DFT results

With r²SCAN with half a core hole, we obtain for an O atom (neighbours Ga at 1.87 Å (which has 5 O), In at 2.05 Å (5 O), In at 2.14 Å (6 O); 1.94 Å from the defect) at an O vacancy (charge +2; the missing O was bonded to 3 In; nearest metals In at 2.3 Å, In at 2.5 Å, In at 2.7 Å, In at 3.2 Å and Ga at 3.5 Å) in a-InGaZnO₄ (cooling rate 270 K/ps) (remark: such values missed their lab check; a learned potential made the glass) an O K-edge onset energy relative to that of the same atom in the defect-free cell of -1.53 eV and an O K-edge XAS centroid shift vs. the same atom in the defect-free structure of 0.04 eV.